Formula & Theory & Total energy with respect to the Amm2 structure [meV per atom] \\
\hline
rhombohedral BaO3Ti & PET-OMAD-S (machine-learned potential) & -0.33 \\